Calculated properties

When orthorhombic AgPdLaCa (Amm2, no. 38) is calculated with TPSS (remark: doubtful: it includes the strain energy of another functional's geometry), the formation energy per atom is -0.46 eV per atom.
We ran PBEsol on orthorhombic Mo5CrV4 (Amm2, no. 38) and found that its formation energy per atom is -0.11 eV per atom.